{"formula": "CsCuC2", "sg": "#131", "case": "phosphorus dopant on a carbon site, 1 in 16", "xc": "r2SCAN", "calculated widest gap in the density of states around EF [eV]": 1.187, "calculated occupied-unoccupied gap [eV]": 0.228}
{"formula": "Al4P2AsSb", "sg": "#38", "xc": "GAM", "calculated widest gap in the density of states around EF [eV]": 0.781, "calculated occupied-unoccupied gap [eV]": 0.781}
{"formula": "tetragonal GeO2", "case": "lead dopant on a germanium site, 12.5% Pb", "xc": "r2SCAN", "calculated widest gap in the density of states around EF [eV]": 1.728, "calculated occupied-unoccupied gap [eV]": 1.728, "measured": "undoped GeO2 (rutile, P42/mnm): band gap = 4.68 eV"}
{"formula": "MgCu2SiSTe3", "sg": "Cm", "case": "Bi substituting for Te (site 1 of 2), 1 in 12", "xc": "LDA", "calculated widest gap in the density of states around EF [eV]": 0.575, "calculated occupied-unoccupied gap [eV]": 0.000}